formula; space group; system; method; remark; result
Ti₂MoGa₂; No. 127; Ge(Ga) defect, 1 in 12; r2SCAN meta-GGA; -; substitution energy E_sub -0.73 eV
Rh₂CuAl₃; No. 123; -; DFT (PBEsol); -; "stiffness matrix element C33 250.8 GPa; stiffness matrix element C44 117.9 GPa; Poisson's ratio (Voigt–Reuss–Hill average) 0.276; vL (polycrystal) 6.443 km s⁻¹; transverse sound velocity vt of the polycrystalline aggregate 3.586 km s⁻¹; Debye temperature (elastic) 504.9 K"
Ca₂LaSbO₆(001) surface; No. 14; 4.1 Å film; DFT (PBEsol); -; valence band maximum below the vacuum level 3.87 eV
ScMoO2; R-3m; (10-10) surface, 3.5 Å film; HSE06 hybrid DFT; -; electronic density of states near the Fermi level (within about 0.2 eV) 0.342 states/eV per atom
HfZr₃S₈; No. 166; two-dimensional (2D) nanosheet, 3 layers; rVV10; -; calculated band-gap energy 1.02 eV
WMoS₃Se; -; As(S) defect (site 2 of 3) in a sheet, 16.7% As; MS1; doubtful; E_vac − EF 5.55 eV
HfPt₂Se₄TeS; No. 1; -; rev-vdW-DF2; doubtful; electron effective mass 0.45 m0
MgRh3In2; P-3m1; (10-10) surface, 3.9 Å film; DFT (PBEsol); -; E_vac − EF 4.59 eV